{"formula": "NiPd₂Pt₂Fe₄", "sg": "C2/m, no. 12", "case": "(100) facet, slab thickness = 5.4 Å", "xc": "PBEsol", "surface energy [J/m²]": 2.23}
{"formula": "Nb₂Ca₂O₇", "sg": "C2/m, no. 12", "case": "(110) facet, slab thickness = 5.5 Å", "xc": "sX-LDA", "calculated band gap [eV]": 5.22, "experiment": "bulk Nb2Ca2O7 (phase not stated): band gap = 4.3 eV (powder)"}
{"formula": "HfZr2", "sg": "P6/mmm", "case": "(10-10) surface, 12.9 Å film", "xc": "HISS", "density of states within about 0.2 eV of the Fermi level [states/eV per atom]": 0.653}
{"formula": "ZnLaCa", "sg": "I4mm, no. 107", "case": "(110) facet, slab thickness = 12.7 Å", "xc": "SG4", "remark": "doubtful: it includes the strain energy of another functional's geometry", "surface energy [J/m²]": 0.78}
{"formula": "CdMgTe₂", "sg": "P4/mmm, no. 123", "xc": "TM", "remark": "doubtful", "refractive index at 193 nm": 1.263}
{"formula": "Mg2Zn3S4Se", "sg": "I-4m2", "case": "(100) surface, 7.8 Å film", "xc": "HSE12", "calculated smallest direct gap [eV]": 3.826}
{"formula": "Co2AgCu", "sg": "I4/mmm", "xc": "PBEsol+DMFT", "largest lasting moment of a d shell in the paramagnet [μB]": 1.422, "largest instantaneous moment of a d shell [μB]": 1.776}
{"formula": "Sn₄SSe₇", "sg": "Cm, no. 8", "case": "free-standing 2D crystal, 2L", "xc": "HSE03", "remark": "doubtful", "ionization potential [eV]": 6.39}